compound; symmetry; system; experimental value; method; remark; result
Sr2Rh4Sn3Bi; P-4m2, tetragonal; neutral Sn-site vacancy (V_Sn) (5-fold site), 30-site supercell, all Δμ = 0 relative to the elemental phases; -; SOGGA; doubtful: it includes the strain energy of another functional's geometry; ΔEf 3.7 eV
HfZrAuAg; P4mm, tetragonal; (110) facet, 9.8 Å thick film; -; SCAN+rVV10; doubtful: it includes the strain energy of another functional's geometry; E_surf 1.8 J m⁻²
In2Al5As4Sb3; Cm; neutral In vacancy (next to 3 As and 1 Sb), 42-atom cell, from the pure elements; -; rMS-RPBEl; doubtful: it includes the strain energy of another functional's geometry; ΔEf 0.7 eV
MgPtCu4; F-43m, cubic; neutral Pt-site vacancy (V_Pt), calculated in a cell of 24 atoms; -; optB88-vdW; -; electronic DOS in a window of about ±0.4 eV centered on the Fermi energy 0.357 states/eV per atom
Hg5ZnS6; P3m1, trigonal; Ag dopant on a Hg site (Ag_Hg) (site 2 of 5), on 1 of 20 sublattice sites; -; r²SCAN; -; "a-axis length 4.099 Å; c 20.38 Å; avg. dopant–NN distance (4 neighbors) 2.494 Å; volume change per atom -0.706 %"
CsK2CdF5; Immm; neutral K-on-Cs antisite, 36-atom cell, from the pure elements; -; SevenNet-0 (machine-learned potential); -; ΔEf 0.1 eV
Hf5C4N; I4/m, tetragonal; (001) facet, 4.6 Å thick film; -; r²SCAN; -; "nearest-neighbor distance averaged over all atoms 2.193 Å; distance between the top and bottom atomic planes of the slab 2.263 Å; min. internuclear distance 2.156 Å"
TaNb3Mn2In2; I4/mmm, tetragonal; -; -; r²SCAN; -; "density 9.767 g/cm³; nearest-neighbor distance averaged over all atoms 2.692 Å; a-axis length 5.908 Å; c 15.57 Å; mean bond length at the Nb site for 4-fold coordination 2.613 Å; mean bond length at the Ta site for 4-fold coordination 2.599 Å"
La6PtSe5; C2/m, monoclinic; -; -; r²SCAN; -; "a-axis length 7.509 Å; lattice constant b 12.97 Å; c 7.487 Å"
Hf2ZrTiSe8; P3m1, trigonal; neutral Se-site vacancy (V_Se) (site 4 of 8), 36-site supercell, all Δμ = 0 relative to the elemental phases; -; PET-OMat-S+D3(BJ) (machine-learned potential); -; ΔEf 3.4 eV
Ca3VN3; Cmcm, orthorhombic; (001) facet, 12.5 Å thick film; -; HISS; -; calculated direct gap Eg,dir 1.376 eV
MgCu2SiS3Se; Cm, monoclinic; -; -; SevenNet-0 (machine-learned potential); -; mean atomic volume 20 A^3/atom
3R-LaCuO2; -; Al dopant on a Cu site (Al_Cu), on 1 of 8 sublattice sites; -; r²SCAN; -; "avg. dopant–NN distance (2 neighbors) 1.739 Å; volume change per atom -0.957 %"
LiErNiSn; F-43m, cubic; -; -; GGA-PBEsol; -; "electronic DOS in a window of about ±0.4 eV centered on the Fermi energy 1.429 states/eV per atom; spin polarization near the Fermi level -80.08 %; highest spin magnetic moment among all atomic sites 2.609 Bohr magnetons"
Mg3Au2In3Ge; Cm, monoclinic; -; -; HSE; -; electronic DOS in a window of about ±0.4 eV centered on the Fermi energy 0.286 states/eV per atom
Mg2SnSiAs4; I-4, tetragonal; (100) facet, 9.0 Å thick film; -; HSE; -; electron affinity (EA) 3.6 eV
Nb2Cu; I4/mcm, tetragonal; -; -; v2-sregTM; -; electronic DOS in a window of about ±0.2 eV centered on the Fermi energy 0.888 states/eV per atom
Ti3B4; Immm; -; -; r2SCAN+rVV10; -; electronic DOS in a window of about ±0.2 eV centered on the Fermi energy 0.310 states/eV per atom
Sr5Se4Te; I4/m, tetragonal; -; -; HSE; -; "calculated largest energy gap near the Fermi level 2.921 eV; calculated energy of the lowest unoccupied state relative to the highest occupied state 2.921 eV"
Pt6Ni2Al; C2/m, monoclinic; -; -; r²SCAN; -; min. internuclear distance 2.535 Å
Co5NiGa6; Cmmm; (010) surface, 6.0 Å film; -; GGA-PBEsol; -; magnetization M 0.0 μ_B/atom
Y4HfN5; I4/m, tetragonal; P dopant on a N site (P_N) (next to 2 Hf and 4 Y), on 1 of 15 sublattice sites; -; GGA-PBEsol; -; electronic DOS in a window of about ±0.4 eV centered on the Fermi energy 0.142 states/eV per atom
Mg6IrZn; I4/mmm, tetragonal; Pt dopant on an Ir site (Pt_Ir), 11.1% Pt doping; -; TM; -; electronic DOS in a window of about ±0.4 eV centered on the Fermi energy 0.317 states/eV per atom
Pd7Al3; C2/m, monoclinic; (110) facet, 7.7 Å thick film; -; r²SCAN; -; E_surf 1.7 J m⁻²
MnCu2In; Fm-3m; -; saturation moment per atom 0.988 μB (L2_1); r2SCAN+rVV10; -; magnetization M 1.0 μ_B/atom
In4GaAs5; I-4, tetragonal; -; -; r²SCAN; -; "a-axis length 9.511 Å; c 6.021 Å"
Ti2GaSi2; C2/m; -; -; r²SCAN; -; electronic DOS in a window of about ±0.4 eV centered on the Fermi energy 0.505 states/eV per atom
MgBeZnTe3; P3m1; (11-20) surface, 8.5 Å film; -; HSE; -; ionization potential 6.0 eV
Ta4NbC5; -; (001) film, about 9 Å thick, with Hf for the outermost Ta; -; HISS; -; calculated energy band gap 0.0 eV
Ba2Se3S; P1; P substituting for Se (site 2 of 3), 1 in 18; -; WC; -; "net spin magnetization integrated over the cell 1 Bohr magnetons; highest spin magnetic moment among all atomic sites 0.436 Bohr magnetons"
CaMg6Cu6; C2/m, monoclinic; neutral Cu-site vacancy (V_Cu) (site 2 of 2), 26-site supercell, all Δμ = 0 relative to the elemental phases; -; DFT-LDA; doubtful: it includes the strain energy of another functional's geometry; ΔEf 1.4 eV
Ti2MnIn; P4/mmm, tetragonal; (110) facet, 4.3 Å thick film; -; HSE; -; electronic DOS in a window of about ±0.2 eV centered on the Fermi energy 0.444 states/eV per atom